DFT results

Task: estimate the r2SCAN result for the (201) face of monoclinic ordered W0.5Mo0.5Te2 (Cm) (remark: may be polar).
Answer: surface energy γ 0.55 J/m2

Q: What does r2SCAN give for rhombohedral ordered Mg0.5Zn0.5O (R-3m)?
A: The average volume per atom is 9.5 Å³ per atom.

Q: What does r2SCAN give for orthorhombic K4NaAlP2 (Ibam)?
A: The minimum plasma frequency over polarization directions is 0.62 eV, the principal plasma energy ratio ħω_p,mid/ħω_p,max is 0.82, the solar absorptance α_s (flat surface) is 72 %, the light transmittance τ_v of a layer of thickness 200 nm under daylight illumination is 8 %, the negative of the ratio of the real to the imaginary part of the permittivity at 555 nm is 0.00 and the 555 nm reflectivity is 13 %.

Task: estimate the r2SCAN result for tetragonal NaAs (P4/mmm).
Answer: total magnetic moment per atom 0.00 Bohr magnetons per atom